Computed values

Si3Ge in the P-4m2 structure with 2.08% substitution of Ge by Al (2.5×10²⁰ cm⁻³) (ordered alloy, neutral dopants in a periodic supercell, undoped r2SCAN lattice parameters, without SOC) was studied in LAK on r²SCAN geometries (remark: the same calculation in HSE06 missed its lab check), where its calculated change in the band gap (undoped host with as many holes in jellium) equals 0.005 eV, its optical effective mass (undoped host with as many holes in jellium) equals 0.331 m_e and its unscreened plasma energy (undoped host with as many holes in jellium) equals 1.02 eV.
gaseous Fe(C2H4)(CO)3 (name: tricarbonyl(ethylene)iron) was studied in ωB97X-D3(BJ) (remark: a ground state's spin is unsure), where its shortest Fe-C distance (center to ligand) equals 1.839 Å, its longest Fe-C distance (center to ligand) equals 2.180 Å, its smallest C-Fe-C angle equals 97 degrees, its largest C-Fe-C angle equals 103 degrees, its smallest C-Fe-C2H4 angle equals 106 degrees and its largest C-Fe-C2H4 angle equals 124 degrees.
A Zn atom (with a share of the trapped electrons; neighbours O at 1.99, 2.02 and 2.02 Å; nearest metal Ga at 2.62 Å; 1.97 Å from the defect) at an O vacancy holding one H (charge -1; as H on metal; the missing O was bonded to 1 Ga and 3 Zn; nearest metals Ga at 1.5 Å, Zn at 1.7 Å, Zn at 1.8 Å, Zn at 2.0 Å and Ga at 3.3 Å) in amorphous Ga-Zn oxide (Ga:Zn = 1:1) was studied in LAK ΔSCF on r²SCAN geometries (remark: not checked against measurements; a learned potential made the glass; metals trap two of the electrons, and in HSE06 such forms are almost never as stable as charge +1; without the cell's charged background, about 0.2 eV higher per unit of positive charge), where its core-level Zn 2p binding-energy shift (relative to its element's mean in the defect-free film) equals 0.34 eV.
C on O's site next to Si on Hf's site in HfZrO4 [Pc] (polar orthorhombic phase, Hf and Zr in alternate (001) planes, charge +4, at a 4-fold site of O, C1 symmetry, local vibrational mode: the highest of 5, an asymmetric O-C-Si stretch) was studied in r²SCAN, where its share of the mode's kinetic energy (on the defect's C) equals 0.63, its share of the mode's kinetic energy (on an O 1.28 Å from the defect's C, the higher in share of 2 such) equals 0.27, its share of the mode's kinetic energy (on an O 1.28 Å from the defect's C, the lower in share of 2 such) equals 0.07 and its share of the mode's kinetic energy (on the defect's Si) equals 0.02.
Within RPBE on rescaled rev-vdW-DF2 geometries, a single bromine solute atom on a substitutional site 5.2 Å below the (110) surface of rhodium (remark: the same calculation in rev-vdW-DF2 missed its lab check on pure metals) is found to have a substitution energy (Br taken from gaseous HBr minus ½ H2, Rh returned to solid Rh) of 3.55 eV.
adsorbed N2H4 on a hydroxylated wurtzite ZnO(10-10) slab with 3.0 terminal OH, 3.0 bridging OH and 3.0 H2O per square nanometre (coverage 0.75 × 10¹⁴ cm⁻², molecular state) was studied in rev-vdW-DF2//r²SCAN+rVV10 (remark: not checked against measurements), where its adsorption energy (negative if bound) equals -0.71 eV.
An In atom (neighbours O at 2.06, 2.10, 2.10, 2.28 and 2.36 Å; nearest metal Ga at 2.96 Å; 2.15 Å from the defect) at an O vacancy (charge +1; the missing O was bonded to 2 In and 1 Ga; nearest metals Ga at 1.9 Å, In at 2.1 Å, In at 3.0 Å, Ga at 3.7 Å and Ga at 3.7 Å) in amorphous InGaZnO4 was studied in r²SCAN (remark: not checked against measurements; a learned potential made the glass; it may ionize in a larger cell; this method's Ga and In couplings were 30 to 70% too small in two measured radicals; the isotropic part lacks core polarization; this form is never the stable one in HSE06), where its isotropic ¹¹⁵In hyperfine coupling equals 625 MHz, its principal ¹¹⁵In hyperfine value (smallest in size) equals 592 MHz, its principal ¹¹⁵In hyperfine value (middle in size) equals 598 MHz and its principal ¹¹⁵In hyperfine value (largest in size) equals 685 MHz.
Within r²SCAN, wurtzite AlN co-doped with Ca (4.17% of cation sites) and Sn (4.17% of cation sites) (unstressed single-domain crystal, disorder represented by a single Al44Ca2Sn2N48 quasirandom cell) (remark: not checked against measurements) is found to have an elastic constant C11 of 371 GPa, an elastic constant C12 of 133 GPa, an elastic constant C13 of 107 GPa, an elastic constant C33 of 346 GPa and an elastic constant C44 of 111 GPa.
As on N's site in wurtzite AlN [P63mc] (charge +2, spin 1, about Cs symmetry, nucleus: N with 4 Al at 1.86 to 1.92 Å, 3.01 Å from the atom with the most spin, mean of 2 alike) was studied in r²SCAN on HSE06 geometries, where its quadrupole coupling eQVzz/h of ¹⁴N equals -0.42 MHz and its net spin on the atom (in its Voronoi cell) equals 0.113 electrons.
The reaction N-H* + Hf(NO3)4 → N-Hf(NO3)3* + HNO3 at a full inhibitor layer of acetic acid (bound by AcOH + NH2* → C2H3O2* + NH3; 4.3 per nm²) on amorphous Si3N4 with 4.3×10¹⁴ cm⁻² NH2 and 4.3×10¹⁴ cm⁻² NH (1.16 nm² supercell) was studied in r²SCAN+rVV10 (remark: not checked against measurements; from a constrained structure, not a true saddle; its edge-sharing tetrahedra may be unusually reactive; one patch of a glass that a learned potential made; the slab has a lower form), where its transition-state energy (relative to the separated reactants) equals 0.35 eV, its activation barrier (from the adsorbed state) equals 1.70 eV and its shift of the transition-state energy by the inhibitor (inhibited less uninhibited surface, each at its best site) equals 1.13 eV.
Within rev-vdW-DF2//r²SCAN+rVV10, the reaction C2H6ClOSi* + H* → C2H7ClOSi at a full inhibitor layer of dichlorodimethylsilane (bound by SiMe2Cl2 + H* → SiC2H6Cl* + HCl; 2.8 per nm²) on amorphous SiO2 with 4.1×10¹⁴ OH/cm² (1.45 nm² supercell) (remark: r2SCAN+rVV10 missed its lab check on layers' densities and losses; one patch of a glass that a learned potential made; the slab has a lower form) is found to have an activation barrier of 1.75 eV, a reaction energy (to the adsorbed products) of 1.70 eV, a reaction energy (to the separated products) of 2.23 eV and a desorption energy of the gaseous product of 0.53 eV.
the reaction CH3CH2CHC* → CH3CHCHC* + H* on Si-terminated ZrSi2(021) (axes c < a < b) was studied in r²SCAN+rVV10//rev-vdW-DF2 (remark: not checked against measurements), where its reaction energy (each species adsorbed separately) equals -0.46 eV.
Within r²SCAN+rVV10, one NH3 molecule in a-SiN:H ([H] = 20 at.%, cell composition Si44N62H26) (in the ring of 7 Si and 7 N atoms forming one cell's bottleneck, centred 1.45 Å from the nearest atom of the undisturbed network, closest approach 1.67 Å (H to H)) (remark: the glass is a bond-switching model; bonds of the glass change; for the intact gas, which may also react with the glass; a lower path may be missing) is found to have a length of the hop over the barrier of 4.4 Å, a largest net move of an atom of the glass in the hop over the barrier of 2.9 Å, a barrier of that single hop from its shallower side (at coarser settings) of 1.55 eV and a barrier of that single hop from its deeper side (at coarser settings) of 2.85 eV.
a free-standing ZrO2 slab (parent phase: tetragonal P42/nmc, orientation: (001), cation layers: 6) (indices based on a 3.6 × 3.6 × 5.2 Å unit cell, -1.5% in-plane biaxial strain, no adsorbates) was studied in r²SCAN+rVV10 (remark: not checked against measurements), where its surface energy (mean of both faces, relative to the equally strained crystal) equals 1.63 J/m², its energy relative to the bulk monoclinic (P21/c) phase without strain equals 514.0 meV per cation, its energy of the equally strained crystal that it was cut from relative to the bulk monoclinic (P21/c) phase without strain equals 89.3 meV per cation and its magnitude of the difference between its faces' vacuum levels equals 0.00 eV.
the reaction Ru(cymene)(chd)* → Ru(cyclo[CH2CHCHCHCHCH])(cymene)* + H* on Ru(10-11) (chd: 1,3-cyclohexadiene, cymene: p-cymene) was studied in harmonic transition-state theory on rev-vdW-DF2 (remark: this method missed its lab check on barriers; a lower path, on which other bonds change too, may exist), where its log10 of the forward rate constant in s⁻¹ (200 °C) equals 6.5, its log10 of the forward rate constant in s⁻¹ (300 °C) equals 7.7, its log10 of the forward rate constant in s⁻¹ (400 °C) equals 8.5, its log10 of the backward rate constant in s⁻¹ (300 °C, per site at unit coverages) equals -24.3 and its log10 of the reaction probability per collision from the gas (300 °C) equals 0.0.
Within PBEsol on HSE06 geometries, B on Si's site next to O on C's site in 4H-SiC [P63mc] (4H polytype, charge 0, spin 1/2, on the hexagonal site of C and the quasi-cubic site of Si, about Cs symmetry, nucleus: Si with 4 C at 1.88 to 1.90 Å, 3.06 Å from the atom with the most spin, mean of 2 alike) is found to have a net spin on the atom (in its Voronoi cell) of 0.022 electrons.